Within BLYP, BaAg2SiTe3Se (Cm) (remark: doubtful: it relaxed to a cell whose proportions differ from the given one's by over 8%) is found to have a hole mass (harmonic mean over directions) of 0.671 m_e.
BeAlSiP3 (Cc) was studied in hybrid DFT (HSE06), where its hole mass (harmonic mean over directions) equals 0.420 m_e.
CsBeP (P4/nmm) was studied in SCAN+rVV10, where its hole mass (harmonic mean over directions) equals 0.358 m_e.
Rb₄RhO₄ (C2/m) was studied in DFT (r2SCAN) (remark: doubtful), where its hole mass (harmonic mean over directions) equals 5.804 m_e.
Within r²SCAN+D3(BJ)-ATM, ScIn3O6 (Pmn21) (remark: doubtful) is found to have a hole mass (harmonic mean over directions) of 4.454 m_e.
Within DFT (LDA), ordered Sr₂Al₀.₅Ga₁.₅O₅ (Fmm2) (remark: doubtful) is found to have a hole mass (harmonic mean over directions) of 1.429 m_e.
Within DFT-PBEsol, ordered K₁.₅Rb₀.₅AuP (Pm) (remark: doubtful) is found to have a hole mass (harmonic mean over directions) of 1.431 m_e.
Within DFT (r2SCAN), AgF₂H (P6₃/mmc) (remark: doubtful) is found to have a hole mass (harmonic mean over directions) of 5.910 m_e.
Ga4BP5 (I-4m2) was studied in MGGAC, where its hole mass (harmonic mean over directions) equals 0.287 m_e.
HfSiC2 (Pmc21) was studied in DFT (r2SCAN), where its hole mass (harmonic mean over directions) equals 0.444 m_e.
Rb2HfF4Cl2 (C2/m) was studied in hybrid DFT (HSE06) (remark: doubtful), where its hole mass (harmonic mean over directions) equals 7.714 m_e.
PbSi₄C₅ (R3m) was studied in DFT (r2SCAN) (remark: doubtful: the gap is so narrow that the bands may be inverted), where its hole mass (harmonic mean over directions) equals 0.599 m_e.